Crystal, Symmetry, System, Method, Remark, Result
wurtzite GaN, P63mc, "Sr on Ga's site, charge 0, spin 1/2, about Cs symmetry, nucleus: N with 4 Ga at 1.92 to 1.96 Å, 2.82 Å from the atom with the most spin, mean of 2 alike", HSE06, -, isotropic ¹⁴N hfcc 4.13 MHz; dipolar hyperfine coupling T of ¹⁴N (A∥ = A_iso + 2T) 2.92 MHz; ¹⁴N nuclear quadrupole coupling constant 0.20 MHz; η_EFG 0.72; Voronoi spin population of the atom 0.051 electrons; spin-up minus spin-down s occupation in the atom's PAW sphere 0.002 electrons
AlN, -, "Zn_{Al}-V_{Al} complex, charge 0, spin 1, about Cs symmetry, nucleus: N with 2 Al at 1.85 Å and 1 Zn at 1.98 Å, 3.51 Å from the atom with the most spin", DD-PBE0 on HSE06 geometries, the ground state is unsure; may be spin-contaminated, isotropic ¹⁴N hfcc -10.2 MHz; dipolar hyperfine coupling T of ¹⁴N (A∥ = A_iso + 2T) -17.6 MHz; ¹⁴N nuclear quadrupole coupling constant 6.11 MHz; Voronoi spin population of the atom -0.783 electrons
cubic BN, -, "C_{B}-Mg_{B} complex, charge -1, spin 1/2, about C1 symmetry, nucleus: N with 1 C at 1.40 Å, 2 B at 1.50 to 1.54 Å and 1 Mg at 1.84 Å, 1.4 Å from the atom with the most spin", HSE06, this charge is never the stable one, isotropic ¹⁴N hfcc -7.29 MHz; dipolar hyperfine coupling T of ¹⁴N (A∥ = A_iso + 2T) 1.19 MHz; ¹⁴N nuclear quadrupole coupling constant -4.41 MHz; η_EFG 0.58; Voronoi spin population of the atom 0.013 electrons; spin-up minus spin-down s occupation in the atom's PAW sphere -0.003 electrons